Calculated properties

PtTeSe on Mo0.25W0.75S2 by r2SCAN+rVV10 → binding energy between the layers 16.11 meV/Å², interlayer distance d 3.388 angstrom, interface dipole 0.063 eV
monoclinic Nb₂Se(001) on a hexagonal SrAgP(101̄2) substrate by r2SCAN+rVV10 with HSE06 band edges (remark: this method failed a lab check: a barrier's change between two metals on one substrate) → n-type Schottky barrier height 1.03 eV, p-type Schottky barrier height -0.08 eV
trigonal Ta₂C(101̄0) on a monoclinic Bi₂Ti₄O₁₁(100) substrate by r2SCAN+rVV10 with HSE06 band edges (remark: this method failed a lab check: a barrier's change between two metals on one substrate) → n-type Schottky barrier height 0.33 eV, p-type Schottky barrier height 3.23 eV
a-Mg₀.₈Sc₀.₂O₁.₁/Si insulator-semiconductor interface by dielectric-dependent PBE0 (remark: a learned potential made the glass; this method failed its lab check) → computed insulator band gap 5.828 eV
hexagonal CuAlO₂(101̄0) with a cubic RuS₂(100) overlayer by r2SCAN+rVV10 → W_sep 0.48 J/m2, minimum atom–atom distance between film and substrate 2.41 angstrom, interface dipole 0.15 eV
β-Al₀.₇₅Ga₁.₂₅O₃–β-Ga₂O₃ heterointerface on a (010) β-Al₀.₇₅Ga₁.₂₅O₃ substrate by a dielectric-dependent hybrid with spin–orbit coupling (remark: this method failed a lab check: barrier for holes) → valence-band edge of β-Al₀.₇₅Ga₁.₂₅O₃ above that of β-Ga₂O₃ 0.032 eV
a-Pr₀.₉Sr₀.₁O₁.₄₅/GaN insulator-semiconductor interface by dielectric-dependent PBE0 (remark: a learned potential made the glass; 4f levels left out) → computed insulator band gap 4.901 eV
orthorhombic BaH₂(100) with a tetragonal Cu₂CdSnTe₄(101) overlayer by r2SCAN+rVV10 → W_sep 1.01 J/m2, minimum atom–atom distance between film and substrate 1.56 angstrom, interface dipole 1.14 eV
monoclinic GaTe(201̄) with an orthorhombic BaCO₃(001) overlayer by r2SCAN+rVV10 → W_sep 0.21 J/m2, minimum atom–atom distance between film and substrate 3.23 angstrom, interface dipole -0.40 eV
CuTe/3C-SiC(001) Schottky contact by r2SCAN meta-GGA → interface energy E_int 1.37 J/m2
crystalline RuTa on amorphous HfO2 with 4.5 O/nm² between them by r2SCAN with HSE06 band edges (remark: a learned potential made the glass; doubtful) → p-type Schottky barrier height 3.514 eV
film of Ag(111) on C-terminated MoC(0001) by r2SCAN+rVV10 → W_sep 2.87 J/m2, min(W_sep, 2γ_metal) 2.48 J/m2, equilibrium wetting angle θ_eq 0 deg, equilibrium interfacial distance d_0 1.68 angstrom
TiRh₃/AlN(0001) Schottky contact by r2SCAN meta-GGA → interface energy E_int 2.05 J/m2
film of Ti(0001) on NaF(110) by r2SCAN+rVV10 with HSE06 band edges → n-type Schottky barrier height 1.71 eV
MgAl₂S₄/ZrS₃ vdW heterojunction by HSE06 with r2SCAN's spin-orbit shift → computed band gap of ZrS₃ 2.013 eV, computed band gap of MgAl₂S₄ 3.018 eV
MgAl2Se4 on MoTe2 by r2SCAN+rVV10 with HSE06 band edges (remark: this method failed a lab check: barrier for holes) → valence-band edge of MoTe₂ above that of MgAl₂Se₄ 0.309 eV